DFT results

Q: What does r²SCAN give for the 193Ir Mössbauer spectrum of Ba3BiIr2O9 (C2/c)?
A: The Ir Mössbauer isomer shift with respect to iridium metal is -0.50 mm/s.

Task: estimate the r²SCAN result for the Mössbauer hyperfine parameters of 193Ir in Zr7Ir2Te2 (Imm2, orthorhombic).
Answer: Ir Mössbauer isomer shift with respect to iridium metal 2.70 mm/s

Q: What does r²SCAN give for the 193Ir Mössbauer spectrum of Sr3Ir2Sn4 (C2/m)?
A: The Ir Mössbauer isomer shift with respect to iridium metal is -0.49 mm/s.

Q: What does r2SCAN+rVV10 give for the Mössbauer hyperfine parameters of 193Ir in IrTe2S6 (C2/m, monoclinic)?
A: The Ir Mössbauer isomer shift with respect to iridium metal is -0.54 mm/s.

Q: What does r2SCAN+rVV10 give for the Mössbauer hyperfine parameters of 193Ir in IrVSe4 (Cm, monoclinic)?
A: The Ir Mössbauer isomer shift with respect to iridium metal is -0.49 mm/s.

Task: estimate the r²SCAN result for the Mössbauer hyperfine parameters of 193Ir in FeRh4IrPt2 (P2/m, monoclinic).
Answer: Ir Mössbauer isomer shift with respect to iridium metal 0.71 mm/s

Q: What does r²SCAN give for the Mössbauer hyperfine parameters of 193Ir in Na2IrAgH6 (P-3m1, trigonal)?
A: The Ir Mössbauer isomer shift with respect to iridium metal is 0.14 mm/s.

Task: estimate the r²SCAN result for the Mössbauer hyperfine parameters of 193Ir in MgIr4Al3 (P4/mmm, tetragonal).
Answer: Ir Mössbauer isomer shift with respect to iridium metal -0.43 mm/s

Task: estimate the r²SCAN result for the Mössbauer hyperfine parameters of 193Ir in CmIrO4 (P21/c, monoclinic).
Answer: Ir Mössbauer isomer shift with respect to iridium metal -0.45 mm/s

Task: estimate the r²SCAN result for the 193Ir Mössbauer spectrum of ScRhIr6 (Fm-3m).
Answer: Ir Mössbauer isomer shift with respect to iridium metal 0.41 mm/s

Task: estimate the r²SCAN result for the Mössbauer hyperfine parameters of 193Ir in CoIr (Pmmn, orthorhombic).
Answer: Ir Mössbauer isomer shift with respect to iridium metal 0.59 mm/s

Q: What does r²SCAN give for the 193Ir Mössbauer spectrum of SrCaIr2Si2 (P4mm)?
A: The Ir Mössbauer isomer shift with respect to iridium metal is -0.05 mm/s.

Task: estimate the r²SCAN result for the Mössbauer hyperfine parameters of 193Ir in Y3Mg2RhIr2Sn (Amm2, orthorhombic).
Answer: Ir Mössbauer isomer shift with respect to iridium metal 1.83 mm/s

Task: estimate the r²SCAN result for the Mössbauer hyperfine parameters of 193Ir in La6RhIr2 (C2/c, monoclinic).
Answer: Ir Mössbauer isomer shift with respect to iridium metal 3.72 mm/s

Q: What does r²SCAN give for the Mössbauer hyperfine parameters of 193Ir in Sc2MgIr4Al (P4/mmm, tetragonal)?
A: The Ir Mössbauer isomer shift with respect to iridium metal is 0.20 mm/s.

Q: What does r²SCAN give for the Mössbauer hyperfine parameters of 193Ir in Sr2MgIrGa2 (Ibam, orthorhombic)?
A: The Ir Mössbauer isomer shift with respect to iridium metal is -0.05 mm/s.

Q: What does r²SCAN give for the Mössbauer hyperfine parameters of 193Ir in Ca2IrCu3 (R-3m, rhombohedral)?
A: The Ir Mössbauer isomer shift with respect to iridium metal is 0.95 mm/s.

Task: estimate the r²SCAN result for the 193Ir Mössbauer spectrum of Na3IrF6 (P21/c).
Answer: Ir Mössbauer isomer shift with respect to iridium metal -3.07 mm/s

Task: estimate the r²SCAN result for the Mössbauer hyperfine parameters of 193Ir in Zr2IrPd (Amm2, orthorhombic).
Answer: Ir Mössbauer isomer shift with respect to iridium metal 1.87 mm/s

Task: estimate the r²SCAN result for the Mössbauer hyperfine parameters of 193Ir in HfIr4Zn2Sn (P4/mmm, tetragonal).
Answer: Ir Mössbauer isomer shift with respect to iridium metal -0.57 mm/s

Task: estimate the r²SCAN result for the Mössbauer hyperfine parameters of 193Ir in ZrIr2Zn (P4/mmm, tetragonal).
Answer: Ir Mössbauer isomer shift with respect to iridium metal 0.24 mm/s

Task: estimate the r²SCAN result for the Mössbauer hyperfine parameters of 193Ir in V14MoIr (P4/mmm, tetragonal).
Answer: Ir Mössbauer isomer shift with respect to iridium metal 2.13 mm/s

Q: What does r²SCAN give for the Mössbauer hyperfine parameters of 193Ir in NiIrIn2 (P4/mmm, tetragonal)?
A: The Ir Mössbauer isomer shift with respect to iridium metal is -1.36 mm/s.

Task: estimate the r²SCAN result for the Mössbauer hyperfine parameters of 193Ir in V2RuIr (Cmcm, orthorhombic).
Answer: Ir Mössbauer isomer shift with respect to iridium metal 1.52 mm/s

Q: What does r²SCAN give for the Mössbauer hyperfine parameters of 193Ir in Sc3Ni2Ir (P4/mmm, tetragonal)?
A: The Ir Mössbauer isomer shift with respect to iridium metal is 1.35 mm/s.

Task: estimate the r²SCAN result for the Mössbauer hyperfine parameters of 193Ir in TaNiIrZn (I-4m2, tetragonal).
Answer: Ir Mössbauer isomer shift with respect to iridium metal 0.88 mm/s

Task: estimate the r²SCAN result for the Mössbauer hyperfine parameters of 193Ir in MgIrAl5 (P4/mmm, tetragonal).
Answer: Ir Mössbauer isomer shift with respect to iridium metal 0.90 mm/s

Task: estimate the r²SCAN result for the 193Ir Mössbauer spectrum of TiIrCuGa (F-43m).
Answer: Ir Mössbauer isomer shift with respect to iridium metal 1.04 mm/s and quadrupole splitting ΔEQ of Ir 0.00 mm/s

Q: What does r²SCAN give for the Mössbauer hyperfine parameters of 193Ir in NiIrAsO6 (P-31c, trigonal)?
A: The Ir Mössbauer isomer shift with respect to iridium metal is -0.12 mm/s.

Task: estimate the r²SCAN result for the Mössbauer hyperfine parameters of 193Ir in CaIr3Ga2 (P6/mmm, hexagonal).
Answer: Ir Mössbauer isomer shift with respect to iridium metal -0.14 mm/s

Task: estimate the r²SCAN result for the Mössbauer hyperfine parameters of 193Ir in Mg4IrSn (P-1, triclinic).
Answer: Ir Mössbauer isomer shift with respect to iridium metal 1.04 mm/s

Q: What does r²SCAN give for the 193Ir Mössbauer spectrum of Sr2IrZn (Amm2)?
A: The Ir Mössbauer isomer shift with respect to iridium metal is 1.53 mm/s.